DFT results

When a complex of S incorporated on the O sublattice and S incorporated on the O sublattice (S(O)–S(O)) in alpha-quartz silica (P3₂21) (charge +1, spin 1/2, about C2 symmetry, nucleus: O with 2 Si at 1.60 to 1.63 Å, 3.06 Å from the atom with the most spin, mean of 2 alike) is calculated with PBEsol on HSE06 geometries, the isotropic ¹⁷O hyperfine coupling a is -2.42 MHz, the axial ¹⁷O hyperfine coupling b (A∥ = a + 2b) is -1.29 MHz, the quadrupole coupling eQVzz/h of ¹⁷O is -4.90 MHz and the net spin on the atom (in its Voronoi cell) is 0.009 electrons.

We ran r2SCAN meta-GGA on Al on the Hf sublattice at the (1̄11) twin boundary of monoclinic HfO₂ (Hf-site substitution at 0.7 Å from the boundary plane, charge -1, 1.32 nm² per solute atom) (remark: not checked against measurements; no finite-size charge correction; the two grains differ in potential) and found that its segregation energy from a substitutional site in bulk HfO2 (negative if bound) is -0.16 eV.

When interstitial F in Os (P63/mmc) (under 1 bar of F2, if no compound forms) is calculated with RPBE on rescaled r²SCAN geometries (remark: not checked against measurements), the log10 of the solubility in F atoms per host atom (100 °C) is -78.2, the log10 of the solubility in F atoms per host atom (400 °C) is -45.4 and the log10 of the solubility in F atoms per host atom (800 °C) is -30.2.

When Clᵢ diffusion in zirconium diboride (P6/mmm) (along [001], the fastest diffusion direction) is calculated with r²SCAN+rVV10 + harmonic transition-state theory on rescaled r²SCAN geometries and vibrations (remark: not checked against measurements; most of the impurity would be trapped at vacancies, so a measured diffusivity would be lower), the log10 of the diffusivity in m²/s (100 °C) is -21.4, the log10 of the diffusivity in m²/s (400 °C) is -14.7, the log10 of the diffusivity in m²/s (800 °C) is -11.6, the activation energy of diffusion (Arrhenius slope at 400 °C) is 1.11 eV and the log10 of the diffusion prefactor D0 in m²/s (400 °C) is -6.4.

When a perfect crystal of fcc Cu (pulled normal to (001) at 0 K with the lateral lattice held and no shear, in its smallest cell, which allows no slip) is calculated with RPBE (remark: not checked against measurements), the ideal tensile strength (the highest normal stress) is 20.5 GPa.

We ran HSE06 hybrid DFT on Pd incorporated on the Mg sublattice (Pd(Mg)) in magnesium oxide (net magnetization 0 μB (q = +2), 1 μB (q = +1)) and found that its mass-weighted displacement ΔQ between the charge states (+2/+1) is 1.45 amu^½ Å and its largest displacement of an atom between the charge states (+2/+1) is 0.20 Å.

When an ordered monolayer of the thiol C10H5F17S (R-SH → RS* + ½ H2, R = 1H,1H,2H,2H-perfluorodecyl) on clean iridium (111) surface (coverage 2.62 molecules nm⁻², 1 per surface cell) is calculated with BEEF-vdW on rev-vdW-DF2 geometries (remark: not checked against measurements), the work function of the uncoated surface is 5.72 eV.

When the reaction B-O + H2 → B-H + H-O of one molecule with one B-O bond in borosilicate glass with a 4:15 molar ratio of boron to silicon (model composition Si₃₀B₈O₇₂) (for cleavage of one typical 1.37 Å bond between the B under attack (bound to 3 O) and the departing O (bound to 1 B and 1 Si, bond angle 118°)) is calculated with PBE0-D3(BJ) on r²SCAN+rVV10 geometries (remark: the glass is a bond-switching model), the computed gap of the cell at Γ (before the molecule comes) is 8.28 eV and the computed gap of the cell at Γ (with the molecule beside it, before it reacts) is 8.21 eV.